{"formula": "BaLa2PtO5", "sg": "P4/mbm", "case": "Ba on La's site", "xc": "r2SCAN with HSE06 band edges", "remark": "further charges may be stable", "emission FWHM at room temperature for electron capture in charge state 0 [eV]": 0.54}
{"formula": "yttrium rhodium silicide (YRh2Si2)", "sg": "I4/mmm", "case": "(101) surface plane, outermost layer Y, subsurface Rh", "xc": "r²SCAN", "work function Φ [eV]": 2.66}
{"formula": "Al3O3N", "sg": "R-3m", "case": "C_{N} defect", "xc": "r2SCAN with HSE06 band edges", "emission FWHM at room temperature for electron capture in charge state 0 [eV]": 0.77}
{"formula": "Ca3La3(BO3)5", "sg": "P63mc", "case": "neutral Va_{O} defect, O-rich growth conditions, 6c site at fractional coordinates (0.08, 0.92, 0.98)", "xc": "r²SCAN", "unrelaxed E_form [eV]": 6.39, "change in total magnetization [μB]": 0.0}
{"formula": "Nd(IO3)3", "sg": "P21/c", "case": "interstitial H, in equilibrium with the phases into which the crystal would decompose", "xc": "r2SCAN with HSE06 band edges", "remark": "further charges may be stable", "formation energy ΔEf with the Fermi level at the center of the bandgap [eV]": 1.21}
{"formula": "Mg2SnGeP4", "sg": "I-4", "xc": "r²SCAN", "formation energy per atom [eV atom⁻¹]": -0.40}
{"formula": "PuPd2Si2", "sg": "I4/mmm", "case": "(103) surface, ending in Pd over Si", "xc": "r²SCAN", "work function Φ [eV]": 4.00}
{"formula": "C10H14N8O4S2", "sg": "P21/c", "case": "F_{O} defect, 4e (0.41, 0.54, 0.65)", "xc": "r2SCAN+rVV10 with HSE06 band edges", "(-1/+1) level relative to the valence band maximum [eV]": 2.65, "(-1/+1) level's depth below the conduction band minimum [eV]": 2.33}